With HSE06 on r²SCAN geometries, we obtain for a Ga atom (bonded to 4 O; 2.62 Å from the defect) at interstitial H (charge -1; as a hydroxyl; nearest metals Ga at 2.4 Å, Ga at 2.6 Å, Ga at 2.6 Å, Ga at 2.8 Å and Zn at 2.8 Å) in non-crystalline Ga-Zn oxide of metal composition Ga:Zn = 5:1 (remark: such values missed their lab check; a learned potential made the glass; it may ionize in a larger cell; metals trap two of the electrons, and in HSE06 such forms are almost never as stable as charge +1; includes a lasting rearrangement of the glass) a quadrupole interaction constant C_Q of the ⁷¹Ga nucleus of 18.1 MHz.
Calculations on a 4-atom Ta cluster on hydroxylated α-Al₂O₃(0001), with 15.3 bridging OH per nm² (unreacted with the surface) with r²SCAN+rVV10 (remark: this method missed its lab check; rests on an intact structure that is metastable against reacting with the surface; the flat form isn't level) yield an energy of the heaped or upright form less the flat-lying form of -0.60 eV.
Calculations on the reaction Ta-N + HF → Ta-F + H-N of one molecule with one Ta-N bond in amorphous Ta₃N₅ network (at one 2.08 Å bond picked for a low transition state, with the attacked Ta bonded to 6 N, and the leaving N to 3 Ta at angles of 90° and 100° to the bond) with r²SCAN+rVV10 (remark: this method missed its lab check on reaction energies; a learned potential made the glass; the search is unsure in glasses with a metal; the molecule falls apart with no barrier; the attacked bond doesn't fully break) yield a ΔG of reaction at 25 °C, 1 bar per gas of -0.80 eV, a ΔG of reaction at 400 °C, 1 bar per gas of -0.20 eV and a ΔG of reaction at 900 °C, 1 bar per gas of 0.56 eV.
With PBEsol + dilute-defect thermodynamics, we obtain for a W-site vacancy (V_W) in tetragonal W₅Si₃ [I4/mcm] (site of multiplicity 4 and symmetry -42m) (remark: the same calculation in r2SCAN missed its lab check on diffusion in compounds) an apparent activation energy of defect formation at 300 °C in the perfectly stoichiometric compound of 0.58 eV, an apparent defect formation energy at 300 °C, 0.2 at.% excess Si of 0.02 eV and an apparent defect formation energy at 300 °C, 0.2 at.% excess W of 0.80 eV.
With r²SCAN+rVV10, we obtain for the reaction Si-O + NH3 → Si-NH2 + H-O of one molecule with one Si-O bond in organosilica glass (SiCOH) with equimolar CH3 and Si (model composition Si₂₂C₂₂O₃₃H₆₆) (at one 1.63 Å bond picked as typical, with the attacked Si bonded to 3 O and 1 C, and the leaving O to 2 Si at an angle of 133° to the bond) (remark: this method missed its lab check on reaction energies; the glass is a bond-switching model) a ΔG of reaction at 25 °C, 1 bar per gas of 1.08 eV, a ΔG of reaction at 400 °C, 1 bar per gas of 1.66 eV and a ΔG of reaction at 900 °C, 1 bar per gas of 2.37 eV.
With rev-vdW-DF2 with HSE06 band edges, we obtain for Ba-site Mo (Mo_Ba) in tetragonal perovskite BaTiO₃ (with the pure elements as reservoirs) (remark: the perfect host is probably unstable at 0 K; not checked against measurements) a defect formation energy E^f for a mid-gap Fermi level of 3.53 eV and a stable charge state q at midgap EF of 4 e.
Calculations on Rh(CH3NC(CH2)NCH3) adsorbed on Si-terminated MnP-type RhSi(011) (axes b < a < c) with rev-vdW-DF2 yield a length of the Rh–N bond in the adsorbed state of 2.11 Å.
With HSE06+rVV10 on r²SCAN+rVV10 geometries, we obtain for Mn adatom on free-standing graphene with a divacancy (remark: the same calculation in r2SCAN+rVV10 missed its lab check) an E_ads at the most favorable site, referenced to the isolated atom, positive for binding of 4.60 eV, a penetration transition-state energy vs. free atom of -4.37 eV, an energy of the lowest-energy site referenced to the adatom on the pristine sheet of -4.57 eV and a transition-state energy for passing through the sheet, relative to an adatom on the pristine sheet of -4.33 eV.
With ωB97M-V//ωB97X-D3(BJ), we obtain for the gas-phase dissociation Si(NMe2)(OEt)⁺ → Si(NMe2) + OEt⁺ (rearranged) (remark: not checked against measurements) a ΔE of dissociation at 0 K of 2.85 eV.
Calculations on N-site As (As_N) in beta-Si₃N₄ [P6₃/m] (charge +1, spin 1/2, on the N site with 3 Si at a mean 1.73 Å, about C3h symmetry, nucleus: N with 3 Si at 1.77 Å, 2.79 Å from the atom with the most spin, mean of 2 alike) with r²SCAN on HSE06 geometries (remark: this charge is never the stable one) yield an e²Qq/h (¹⁴N) of -1.80 MHz and an atomic spin population (Voronoi partitioning) of 0.122 electrons.
Calculations on the gas-phase dissociative electron attachment e⁻ + SbH2(NH2) → SbH(NH2) + H⁻ with PBE0-D3(BJ)//ωB97X-D3(BJ) (remark: not checked against measurements) yield a thermochemical threshold at 0 K of 2.01 eV.
Calculations on a Mo substitutional (Mo_Si) in Si (charge -1, spin 1/2, about D2d symmetry, nucleus: Si with 4 Si at 2.35 to 2.36 Å, 3.87 Å from the atom with the most spin, mean of 8 alike) with HSE (remark: the isotropic part lacks core polarization) yield a Fermi-contact hyperfine coupling a for silicon-29 of 2.46 MHz and an anisotropic ²⁹Si hyperfine constant b (A∥ = a + 2b) of -0.73 MHz.
With ωB97M-V/SMD//B3LYP-D4, we obtain for the aqueous cleavage of the Si-Si bond of Si(OSiH3)(SiH3)(OH)-SiH3 (a cluster model of silicon with oxygen) by HF2⁻ (3 further explicit waters, etchant at 1 mol/L, associative path) (remark: this method missed its lab check) a Gibbs free energy of the product complex relative to the separated reactants at 25 °C of -124.0 kJ mol⁻¹.
With rev-vdW-DF2//r²SCAN+rVV10, we obtain for the reaction PH3(g) → PH2* + H* (dissociative adsorption) at the two atoms of one dimer (bare Ge and bare Ge) on bare Si(001)-2×1 slab with Ge substituted for all Si in the three topmost layers (2.36 nm² cell) (remark: not checked against measurements) an adsorption energy before reaction (negative if bound) of -0.83 eV and an energy of reaction, from isolated reactants to product of -1.16 eV.
With r²SCAN, we obtain for an O atom (neighbours Zn at 2.03 Å (which has 4 O), In at 2.12 Å (5 O), Zn at 2.15 Å (5 O), In at 2.16 Å (6 O); 4.91 Å from the defect) at an O vacancy (charge +1; the missing O was bonded to 1 Ga and 2 Zn; nearest metals Ga at 1.8 Å, Zn at 1.9 Å, Zn at 2.2 Å, Zn at 3.2 Å and Zn at 3.5 Å) in low-density a-InGaZnO₄ model with ρ = 5.53 g·cm⁻³ (remark: not checked against measurements; a learned potential made the glass; this form is never the stable one in HSE06) an isotropic hyperfine interaction constant of the ¹⁷O nucleus of -67.0 MHz, a smallest-magnitude principal value of the ¹⁷O hyperfine tensor of -51.0 MHz, an intermediate-magnitude principal value of the ¹⁷O hyperfine tensor of -51.0 MHz and a largest-magnitude ¹⁷O A-tensor principal component of -98.0 MHz.
With r²SCAN + SOC + Boltzmann transport with a constant mean free path, we obtain for orthorhombic Ba₃Pb₅ [Cmcm] (r2SCAN structure, axes b < a < c) (remark: the same calculation in r2SCAN missed its lab check) a low-field ordinary Hall constant at 295 K for a field applied along the a direction (positive if hole-like) of 5.03 ×10⁻¹⁰ m³/C, an ordinary Hall effect (OHE) coefficient in a weak b-axis magnetic field at 295 K (negative for electrons) of 21.8 ×10⁻¹⁰ m³/C, a low-field ordinary RH (295 K, H ∥ c) of -0.921 ×10⁻¹⁰ m³/C and an ordinary ⟨RH⟩ (295 K, B → 0, orientation average) of 8.65 ×10⁻¹⁰ m³/C.
With ωB97M-V//ωB97X-D3(BJ), we obtain for the gas-phase dissociation InH2(iPr) → InH2 + iPr (remark: not checked against measurements) a 0 K bond dissociation energy of 2.30 eV.
Calculations on an O atom (bonded to 3 In and 1 Zn; 2.79 Å from the defect) at an O vacancy holding one H (charge +1; as H on metal; the missing O was bonded to 3 In and 1 Zn; nearest metals Zn at 1.9 Å, In at 2.2 Å, In at 2.6 Å, In at 2.7 Å and Zn at 2.7 Å) in amorphous In-Zn oxide (In:Zn = 1:1) with HSE06 on r²SCAN geometries (remark: such values missed their lab check; a learned potential made the glass) yield a C_Q(¹⁷O) of 3.15 MHz.
With r²SCAN+rVV10, we obtain for a C atom (in C3H9Si; bonded to 3 H and Si; one of 3 alike) of reacted SiMe3Cl (split into C3H9Si (on O) and Cl (on Zn)) on (0001)-oriented wurtzite-phase ZnO, surface-hydroxylated to 5.6 bridging OH groups/nm² (coverage 0.92 per nm²) (remark: the slab has an unscreened polarization field; other products may be lower) a C-H bond length (min) of 1.09 Å, a max. C-H bond distance of 1.10 Å, a r(C-Si) of 1.88 Å and a height above the topmost non-hydrogen atom of the adsorbate-free surface of 2.1 Å.
With optB88-vdW//rev-vdW-DF2, we obtain for the reaction Ta(CH3)3Cl2* + SiI3* → Ta(CH3)3Cl* + SiClI3* on Si-terminated TaSi2(10-12) (remark: the same calculation in rev-vdW-DF2 missed its lab check) an energy barrier measured from the isolated adsorbed reactants of 1.88 eV.
With r²SCAN on r²SCAN+rVV10 geometries, we obtain for an O atom (bonded to C and Si, and to Al of the surface; one of 2 alike) of intact adsorbed Si(OEt)4 on clean (110) surface of RuAl (coverage 1.00 per nm²) (remark: at best metastable, as a reacted form is lower) a ground-state q_Bader(O) of -1.43 e, a QTAIM charge of O in the presence of the core hole, including the hole's charge of -0.87 e and an increase in the adsorbate's Bader electron population with the core hole (an overestimate of the charge transfer) of 0.55.
Calculations on the reaction Si-O + H2O → Si-OH + H-O of one molecule with one Si-O bond in amorphous MgSiO₃ network (at one 1.62 Å bond picked as typical, with the attacked Si bonded to 4 O, and the leaving O to 1 Si and 2 Mg at angles of 98° and 130° to the bond) with PBE0-D3(BJ) on r²SCAN+rVV10 geometries (remark: the same calculation in r2SCAN+rVV10 missed its lab check on reaction energies; a learned potential made the glass; other bonds change too; the search is unsure in glasses with a metal; the attacked bond doesn't fully break) yield a net reaction energy E_rxn (reference: molecule in vacuum and empty glass matrix, negative values favorable) of 0.37 eV.
With r²SCAN, we obtain for an O atom (bonded to 1 Ga and 2 Zn; 3.25 Å from the defect) at an O vacancy (charge +2; the missing O was bonded to 1 Ga and 2 Zn; nearest metals Ga at 1.9 Å, Zn at 2.9 Å, Ga at 2.9 Å, Zn at 3.0 Å and Zn at 3.1 Å) in non-crystalline Ga-Zn oxide of metal composition Ga:Zn = 2:1 (remark: such values missed their lab check; a learned potential made the glass) a C_Q(¹⁷O) of 3.81 MHz and a ηQ of 0.71.
Calculations on a Si atom (bonded to 2 O at 1.62 to 1.76 Å and 2 W at 2.36 to 2.85 Å; 1.9 Å into the amorphous SiO2 from the electrode's outer plane) in a stack of W(110)/a-SiO₂/W(110) stack with 1.8 extra O atoms per nm² with LAK ΔSCF on r²SCAN geometries (remark: atoms' shifts narrowly missed their lab check; one small model of the interface; the stack has a lower, rebuilt form; the shift's zero is unsure by a few tenths of an eV; the frozen core made Si's shifts 12% too large in test molecules) yield a Si 2p core-level shift with respect to the mean binding energy in a-SiO₂ 3–5.5 Å from the metal of -2.69 eV.
With r²SCAN+rVV10, we obtain for wurtzite Al0.67Sc0.33N with Be on 2.08% of the cation sites and O on 2.08% of the anion sites (stress-free, one quasi-random Al31Sc16BeN47O cell) (remark: this method missed its lab check) a piezoelectric coupling coefficient kt^2 of 21.9 %.
Calculations on interstitial W in HfZrO4 [Cmmm] with DD-RSH-CAM (remark: a lower state may be missing; this method missed its lab check) yield a most positive stable charge of 6 e.
Calculations on tetrakis(ethylmethylamido)hafnium adsorbed on a full inhibitor layer of 3-hexyne (bound by hexyne → C6H9* + ½ H2; 3.4 per nm²) on clean W(110) (1.48 nm² cell, gas at 10 Pa) with transition-state theory on optB88-vdW//r²SCAN+rVV10 (remark: not checked against measurements; with estimated vibrations) yield a log₁₀ of the equilibrium fractional surface coverage of the undissociated molecule at 250 °C, reactions excluded of -7.2.
Calculations on the gas-phase reaction GaH2(OMe) → GaH(OMe) + H with CCSD(T)//PBE0-D3(BJ) (remark: not checked against measurements) yield a bond dissociation enthalpy at 298 K of 338.4 kJ mol⁻¹.
Calculations on an unsupported 8-cation-layer HfO₂ (011) slab cleaved from the monoclinic P21/c phase (1×2 cell, bare) with r²SCAN+rVV10 (remark: not checked against measurements) yield a mean surface M–(μ_2-O) bond distance of 1.97 Å, an average net atomic charge (Bader) of surface oxygen with 2 cation neighbors of -1.22 e, a mean surface M–(μ_3-O) bond distance of 2.11 Å and an average net atomic charge (Bader) of surface oxygen with 3 cation neighbors of -1.32 e.
Calculations on ML-MoS₂ with a substitutional O density of 2.9 nm⁻² on S sites (1.40 nm² cell) with r²SCAN+rVV10 yield a mean Bader charge before modification of surface Mo bonded to 1 O of the added atoms of 1.33 e, a q_Mo from Bader analysis, averaged over surface Mo with 1 bonded added O, after modification of 1.45 e, a ⟨d(Mo–S)⟩ of the intact back bonds before modification for surface Mo bonded to 1 of the added O atoms of 2.403 Å and a mean d(Mo–S) of intact back bonds, post-modification, surface Mo with 1 added O of 2.412 Å.
Calculations on the reaction Zr(hfac)* + 3 F* → Zr vacancy + ZrF3(hfac)(g) at a top Zr atom (originally bonded to 6 F) on β-ZrF4(-111) (1.80 nm² cell) with RPBE//r²SCAN+rVV10 (remark: not checked against measurements) yield a desorption energy of the volatile etch product of 0.11 eV.
With r²SCAN, we obtain for Ge-site Nb (Nb_Ge) in tetragonal ordered Ge₀.₂₅Si₀.₇₅ [P-4m2] (an ordered alloy) a d_min(Nb–Si), q = +1 of 2.45 Å, a magnitude of the Nb displacement from its lattice site for defect charge +1 of 0.89 Å, a d_min(Nb–Si), q = 0 of 2.48 Å, a magnitude of the Nb displacement from its lattice site for defect charge 0 of 0.60 Å, a d_min(Nb–Si), q = -1 of 2.50 Å and a magnitude of the Nb displacement from its lattice site for defect charge -1 of 0.02 Å.